Calculated properties

Y5Bi4S (I4/m), (001) surface, 6.1 Å film
functional: PET-OMAD-S (machine-learned potential)
surface energy: 0.5 J/m²

NbMo3Se7Te (P1, No. 1), Sc replacing Mo (next to 5 Se and 1 Te), 1-in-6 replacement
functional: PET-OMAD-S (machine-learned potential)
remark: doubtful: it includes the strain energy of another functional's geometry
substitution energy: -0.6 eV

Ca2CdSbBr3 (P4/mmm)
functional: LDA
density of states within about 0.4 eV of the Fermi level: 0.163 states/eV per atom

Hf2Ta3Mo3C8 (P1, No. 1)
functional: BEEF-vdW
density of states within about 0.4 eV of the Fermi level: 0.312 states/eV per atom